DFT results

Calculations on a B–S defect pair (B_C–S_C) in C (Fd-3m) (lowest-energy structure taken separately for each charge) with HSE06 hybrid DFT yield a lowest eigenvalue of the elastic dipole tensor in charge state -1, with the Fermi level at the VBM (positive for lattice expansion) of 5.3 eV, a middle eigenvalue of the elastic dipole tensor, charge state -1, E_F at the valence band maximum (positive for lattice expansion) of 16.6 eV and a largest principal value of the elastic dipole tensor in charge state -1 with the Fermi level at the VBM (positive for lattice expansion) of 66.9 eV. Calculations on Ca on Zr's site next to Ti on Zr's site in monoclinic ZrO2 (P21/c) (in its lowest form at each charge) with r2SCAN meta-GGA (remark: not checked against measurements) yield a lowest eigenvalue of the elastic dipole tensor in charge state -2, with the Fermi level at the VBM (positive for lattice expansion) of -1.5 eV, a middle eigenvalue of the elastic dipole tensor, charge state -2, E_F at the valence band maximum (positive for lattice expansion) of 3.7 eV and a largest principal value of the elastic dipole tensor in charge state -2 with the Fermi level at the VBM (positive for lattice expansion) of 12.3 eV. With DD-r2SCAN, we obtain for a Sb–Zn defect pair (Sb_Sn–Zn_Sn) in rutile SnO2 (lowest-energy structure taken separately for each charge) (remark: the supercell may bias an open shell's anisotropy; not checked against measurements) a lowest principal elastic dipole moment at charge 0 (positive sign: defect expands the lattice) of -6.3 eV, an intermediate eigenvalue of the elastic dipole tensor in charge state 0 (positive for lattice expansion) of -3.7 eV and a largest principal value of the elastic dipole tensor in charge state 0 (positive for lattice expansion) of 4.2 eV. With r2SCAN meta-GGA, we obtain for Ag on Zn's site next to Li on Zn's site in wurtzite ZnO (P63mc) (in its lowest form at each charge) (remark: not checked against measurements) a lowest eigenvalue of the elastic dipole tensor in charge state -1, with the Fermi level at the VBM (positive for lattice expansion) of -0.8 eV, a middle eigenvalue of the elastic dipole tensor, charge state -1, E_F at the valence band maximum (positive for lattice expansion) of 1.1 eV and a largest principal value of the elastic dipole tensor in charge state -1 with the Fermi level at the VBM (positive for lattice expansion) of 4.2 eV. With DD-r2SCAN, we obtain for F on O's site next to Hf on Y's site in cubic Y2O3 (Ia-3) (in its lowest form at each charge) (remark: the pair may not be bound; not checked against measurements) a lowest eigenvalue of the elastic dipole tensor in charge state +2, with the Fermi level at the VBM (positive for lattice expansion) of -6.0 eV, a middle eigenvalue of the elastic dipole tensor, charge state +2, E_F at the valence band maximum (positive for lattice expansion) of -5.4 eV and a largest principal value of the elastic dipole tensor in charge state +2 with the Fermi level at the VBM (positive for lattice expansion) of -4.3 eV. With HSE06 hybrid DFT, we obtain for a Li–Li defect pair (Li_Be–Li_Be) in wurtzite BeO (P63mc) (lowest-energy structure taken separately for each charge) (remark: not checked against measurements) a lowest eigenvalue of the elastic dipole tensor in charge state -1, with the Fermi level at the VBM (positive for lattice expansion) of 5.0 eV, a middle eigenvalue of the elastic dipole tensor, charge state -1, E_F at the valence band maximum (positive for lattice expansion) of 18.9 eV and a largest principal value of the elastic dipole tensor in charge state -1 with the Fermi level at the VBM (positive for lattice expansion) of 19.1 eV. Calculations on Ni on Ca's site next to a vacancy of Ca in CaF2 (Fm-3m) (in the lowest form on its migration path) with HSE06 hybrid DFT (remark: a rival form or path lies close; the supercell may bias an open shell's anisotropy; not checked against measurements) yield a lowest eigenvalue of the elastic dipole tensor in charge state -2, with the Fermi level at the VBM (positive for lattice expansion) of 1.9 eV, a middle eigenvalue of the elastic dipole tensor, charge state -2, E_F at the valence band maximum (positive for lattice expansion) of 5.9 eV and a largest principal value of the elastic dipole tensor in charge state -2 with the Fermi level at the VBM (positive for lattice expansion) of 10.7 eV. Calculations on a Mg–P defect pair (Mg_In–P_In) in cubic InP (F-43m) (lowest-energy structure taken separately for each charge) with DD-r2SCAN yield a lowest eigenvalue of the elastic dipole tensor in charge state -1, with the Fermi level at the VBM (positive for lattice expansion) of -9.9 eV, a middle eigenvalue of the elastic dipole tensor, charge state -1, E_F at the valence band maximum (positive for lattice expansion) of -9.4 eV and a largest principal value of the elastic dipole tensor in charge state -1 with the Fermi level at the VBM (positive for lattice expansion) of 0.1 eV. With HSE06 hybrid DFT, we obtain for a Ti–vacancy defect pair (Ti_Ga–V_Ga) in β-Ga2O3 (lowest-energy structure taken separately for each charge) (remark: the supercell may bias an open shell's anisotropy; not checked against measurements) a lowest principal elastic dipole moment at charge 0 (positive sign: defect expands the lattice) of -11.4 eV, an intermediate eigenvalue of the elastic dipole tensor in charge state 0 (positive for lattice expansion) of -4.0 eV and a largest principal value of the elastic dipole tensor in charge state 0 (positive for lattice expansion) of 4.7 eV. Calculations on a Zn–H defect pair (Zn_Ga–H_i) in CuAu-type In0.5Ga0.5As (atomically ordered alloy, global-minimum geometry for each charge state q) with r2SCAN meta-GGA (remark: not checked against measurements) yield a lowest principal elastic dipole moment at charge 0 (positive sign: defect expands the lattice) of 3.2 eV, an intermediate eigenvalue of the elastic dipole tensor in charge state 0 (positive for lattice expansion) of 3.3 eV and a largest principal value of the elastic dipole tensor in charge state 0 (positive for lattice expansion) of 6.3 eV. With DD-r2SCAN, we obtain for a Mg–Mg defect pair (Mg_Si–Mg_Si) in β-Si3N4 (lowest-energy structure taken separately for each charge) (remark: the pair may not be bound; the supercell may bias an open shell's anisotropy; not checked against measurements) a lowest eigenvalue of the elastic dipole tensor in charge state -3, with the Fermi level at the VBM (positive for lattice expansion) of 25.6 eV, a middle eigenvalue of the elastic dipole tensor, charge state -3, E_F at the valence band maximum (positive for lattice expansion) of 35.8 eV and a largest principal value of the elastic dipole tensor in charge state -3 with the Fermi level at the VBM (positive for lattice expansion) of 38.9 eV. Calculations on a B–S defect pair (B_Si–S_C) in 4H-SiC (P63mc) (lowest-energy structure taken separately for each charge) with HSE06 hybrid DFT (remark: not checked against measurements) yield a lowest eigenvalue of the elastic dipole tensor in charge state +1, with the Fermi level at the VBM (positive for lattice expansion) of -0.6 eV, a middle eigenvalue of the elastic dipole tensor, charge state +1, E_F at the valence band maximum (positive for lattice expansion) of 3.4 eV and a largest principal value of the elastic dipole tensor in charge state +1 with the Fermi level at the VBM (positive for lattice expansion) of 6.8 eV.